{"formula": "Sc2CoAl8", "sg": "P4/mmm", "xc": "SCAN", "V/N [A^3/atom]": 16}
{"formula": "B3N2P", "sg": "I-4m2", "case": "(110)-plane biaxial strain: -0.75%", "xc": "GAM", "V/N [A^3/atom]": 8}